Simulation summary

Calculations on CoIr2PdSi8 (R-3m) with DFT-r2SCAN yield a calculated bandgap of 0.00 eV.